{"formula": "Zr₉Hf₃O₄", "sg": "R32, No. 155", "case": "face: (0 0 1)", "xc": "r2SCAN, with faces that a learned potential relaxed and DFT didn't", "energy of formation of a 5 nm nanocrystal based on surface slabs optimised with an ML potential instead of DFT [eV atom⁻¹]": -1.211}
{"formula": "In₄Pd₁₇Se₄", "sg": "I4/m, No. 87", "case": "(120) surface plane", "xc": "r2SCAN meta-GGA", "work function [eV]": 4.7}
{"formula": "ZrLi₂N₂", "sg": "P3̄m1, No. 164", "xc": "r2SCAN meta-GGA", "bulk modulus K [GPa]": 143}
{"formula": "Y₁₆LiSi₃₁", "sg": "Fmm2, No. 42", "xc": "r2SCAN meta-GGA", "enthalpy of formation [eV atom⁻¹]": -0.6}
{"formula": "Ag2InTe3", "sg": "Cc", "xc": "r2SCAN+rVV10", "crystal density [g cm⁻³]": 6.10, "energy relative to competing phases [meV/atom]": 53, "E_coh [eV atom⁻¹]": 2.91, "DOS(E_F) [per eV per atom]": 0.47}
{"formula": "TaZnO₄", "sg": "P1̄, No. 2", "xc": "r2SCAN+rVV10", "total magnetic moment per atom [Bohr magnetons per atom]": 0.0}
{"formula": "SnSbSe₂Cl", "sg": "Pnma, No. 62", "xc": "the study of doping limits (r2SCAN+rVV10, against HSE06's band edges)", "p-type doping limit relative to the valence band maximum [eV]": 0.50, "n-type doping limit below the conduction band minimum [eV]": 0.584}
{"formula": "NaAlS₂O₈", "sg": "C2/m, No. 12", "xc": "r2SCAN meta-GGA", "total magnetic moment per atom [Bohr magnetons per atom]": 0.0}
{"formula": "AlInN₂", "sg": "Pna2₁, No. 33", "case": "(100) surface plane", "xc": "r2SCAN+rVV10", "surface formation energy [J/m2]": 2.0}
{"formula": "Cu₄Ni₃Hf₂", "sg": "C2/m, No. 12", "xc": "r2SCAN meta-GGA", "bulk modulus K [GPa]": 179}
{"formula": "RbP3O8", "sg": "Pc", "case": "(110) surface", "xc": "r2SCAN meta-GGA", "remark": "perhaps lowered by a distortion", "surface formation energy [J/m2]": 0.5}
{"formula": "Zr2TiN", "sg": "Immm", "case": "(103) surface", "xc": "r2SCAN meta-GGA", "r2SCAN molecular adsorption energy of H₂O [eV]": -0.77}
{"formula": "Pb2TeSe", "sg": "R-3m", "case": "(10-11) surface", "xc": "r2SCAN meta-GGA", "surface formation energy [J/m2]": 0.3}
{"formula": "BeCu₂GeTe₄", "sg": "I4̄2m, No. 121", "xc": "HSE06+D3", "calculated minimum direct band gap [eV]": 0.47, "bandgap calculated with spin–orbit coupling (SOC) [eV]": 0.00, "crystal density [g cm⁻³]": 6.11, "energy relative to competing phases [meV/atom]": 28}
{"formula": "zircon-type ErAsO₄", "case": "(100) surface plane", "xc": "r2SCAN meta-GGA", "surface formation energy [J/m2]": 0.7}
{"formula": "GaTi₂Si₃", "sg": "Amm2, No. 38", "xc": "r2SCAN meta-GGA", "modulus of rigidity (G) [GPa]": 108, "elastic modulus [GPa]": 256}
{"formula": "Al₃Ca₃N₅", "sg": "P1̄, No. 2", "xc": "HSE06 hybrid DFT", "calculated minimum direct band gap [eV]": 3.96}
{"formula": "Cu₉Si₂O₁₁N", "sg": "P1, No. 1", "xc": "r2SCAN meta-GGA", "enthalpy of formation [eV atom⁻¹]": -1.0}
{"formula": "SrGe₄O₉", "sg": "P321, No. 150", "case": "(022̄1) surface plane", "xc": "r2SCAN meta-GGA", "surface formation energy [J/m2]": 1.1}
{"formula": "9R perovskite BaSiO₃", "case": "substitutional Pd on the Si site (Pd(Si))", "xc": "r2SCAN, against HSE06's band edges", "defect acceptor level above the valence band edge [eV]": 1.96, "deepest defect level measured from the nearest band edge [eV]": 2.44}
{"formula": "Ga₂SiS", "sg": "I4̄2d, No. 122", "xc": "DD-r2SCANH with spin-orbit coupling", "smallest vertical gap relative to the band gap E_g, both from DD-r2SCANH [eV]": 0.21}
{"formula": "TiSc₅N₆", "sg": "C2/m, No. 12", "case": "(131) surface plane", "xc": "RPBE", "remark": "on (131), N next to Sc, H to N", "final-state energy E_FS for NH₃ dissociation (adjacent fragments, RPBE) [eV]": 0.04}
{"formula": "Al₃ZnTi₂", "sg": "Cmmm, No. 65", "xc": "r2SCAN meta-GGA", "cell volume per atom [Å³ per atom]": 15}
{"formula": "HfCs₂O₃", "sg": "Cmcm, No. 63", "xc": "r2SCAN meta-GGA", "bulk modulus K [GPa]": 48}